DFT results

Q: What does DFT-r2SCAN give for VCr2C2H [P-3m1]?
A: The modulus of rigidity (G) is 115 GPa and the modulus of elasticity in tension is 287 GPa.

Q: What does DFT-r2SCAN give for CmC2 [Cmcm]?
A: The modulus of rigidity (G) is 87 GPa and the modulus of elasticity in tension is 220 GPa.

Q: What does DFT-r2SCAN give for Co3Ni [P6_3/mmc]?
A: The modulus of rigidity (G) is 114 GPa and the modulus of elasticity in tension is 293 GPa.

Q: What does DFT-r2SCAN give for enargite-type Cu3SbS4?
A: The modulus of rigidity (G) is 31 GPa and the modulus of elasticity in tension is 83 GPa.

Q: What does DFT-r2SCAN give for Sr3Ge2 [P4/mbm]?
A: The modulus of rigidity (G) is 16 GPa and the modulus of elasticity in tension is 42 GPa.

Q: What does DFT-r2SCAN give for BaCdO2 [P3_221]?
A: The modulus of rigidity (G) is 18 GPa and the modulus of elasticity in tension is 50 GPa.

Q: What does DFT-r2SCAN give for LiTa5Os4 [C2/m]?
A: The modulus of rigidity (G) is 116 GPa and the modulus of elasticity in tension is 301 GPa.

Q: What does DFT-r2SCAN give for KSr2Ni2Ir4Si4As2 [I4/mmm]?
A: The modulus of rigidity (G) is 48 GPa and the modulus of elasticity in tension is 118 GPa.

Task: estimate the DFT-r2SCAN result for Ag6BiO8(CO3) [Cc].
Answer: modulus of rigidity (G) 31 GPa and modulus of elasticity in tension 86 GPa

Task: estimate the DFT-r2SCAN result for NdAuIn [P-62m].
Answer: modulus of rigidity (G) 31 GPa and modulus of elasticity in tension 82 GPa

Task: estimate the DFT-r2SCAN result for Y8AlSi2O16(AsO4) [P1].
Answer: modulus of rigidity (G) 57 GPa and modulus of elasticity in tension 141 GPa

Task: estimate the DFT-r2SCAN result for Zr5In12Sn3 [I4/m].
Answer: modulus of rigidity (G) 52 GPa and modulus of elasticity in tension 129 GPa

Q: What does DFT-r2SCAN give for Al3TaN4 [P3m1]?
A: The modulus of rigidity (G) is 128 GPa and the modulus of elasticity in tension is 324 GPa.

Q: What does r2SCAN+rVV10 give for InSn2Te2I [Cmcm]?
A: The modulus of rigidity (G) is 13 GPa and the modulus of elasticity in tension is 33 GPa.

Task: estimate the r2SCAN+rVV10 result for K2HfGeO5 [Cmcm].
Answer: modulus of rigidity (G) 48 GPa and modulus of elasticity in tension 128 GPa

Q: What does DFT-r2SCAN give for Li3TaO4 (lithium orthotantalate) [P2/c]?
A: The modulus of rigidity (G) is 64 GPa and the modulus of elasticity in tension is 158 GPa.

Q: What does r2SCAN+U give for LiVO(PO4) [P-1]?
A: The modulus of rigidity (G) is 52 GPa and the modulus of elasticity in tension is 132 GPa.

Task: estimate the DFT-r2SCAN result for K8Na3GaAl4F24 [Pm-3m].
Answer: modulus of rigidity (G) 20 GPa and modulus of elasticity in tension 53 GPa

Task: estimate the r2SCAN+rVV10 result for BSb (boron antimonide) [F-43m].
Answer: modulus of rigidity (G) 92 GPa and modulus of elasticity in tension 215 GPa

Task: estimate the DFT-r2SCAN result for AlF3 [P6/mmm].
Answer: modulus of rigidity (G) 63 GPa and modulus of elasticity in tension 159 GPa

Q: What does DFT-r2SCAN give for Fe6Al2C [Fm-3m]?
A: The modulus of rigidity (G) is 55 GPa and the modulus of elasticity in tension is 149 GPa.

Task: estimate the DFT-PBEsol result for Sc4Hf4SnC6 [P2/m].
Answer: modulus of rigidity (G) 71 GPa and modulus of elasticity in tension 176 GPa

Q: What does DFT-r2SCAN give for Mg24HgZn7O32 [Pm-3m]?
A: The modulus of rigidity (G) is 111 GPa and the modulus of elasticity in tension is 273 GPa.

Q: What does DFT-PBEsol give for Y4GaThS4 [I4/m]?
A: The modulus of rigidity (G) is 52 GPa and the modulus of elasticity in tension is 131 GPa.